DFT results

r²SCAN+U+rVV10 predicts that Cl₆CrCs₂Na (space group P-3m1, trigonal) has an E(VB) − E(VB−1) in the spin channel of the valence-band maximum of 0.00 eV. r2SCAN gives Cr2VSe4 (space group C2/m) an E(VB) − E(VB−1) in the spin channel of the valence-band maximum of 0.33 eV. r2SCAN gives Ca₂Cs₂NpO₆ (space group C2/m, monoclinic) an E(VB) − E(VB−1) in the spin channel of the valence-band maximum of 0.93 eV and an energy separation between the spin-up and spin-down valence-band maxima of 0.80 eV. r2SCAN predicts that T′-samarium cuprate has an E(VB) − E(VB−1) in the spin channel of the valence-band maximum of 0.48 eV. r²SCAN+rVV10 gives Rb₂RhSe₂ (space group Immm, orthorhombic) an E(VB) − E(VB−1) in the spin channel of the valence-band maximum of 0.02 eV. r²SCAN+rVV10 predicts that FrCdCmSe3 (space group Cmcm) has an E(VB) − E(VB−1) in the spin channel of the valence-band maximum of 0.00 eV. r²SCAN+rVV10 predicts that Ce₃LaRb₄Se₈ (space group R-3m, rhombohedral) has an E(VB) − E(VB−1) in the spin channel of the valence-band maximum of 0.00 eV and an energy separation between the spin-up and spin-down valence-band maxima of 0.02 eV. r²SCAN+U gives C₂FeLi₆NiO₁₄P₂ (space group Pm, monoclinic) an E(VB) − E(VB−1) in the spin channel of the valence-band maximum of 1.05 eV.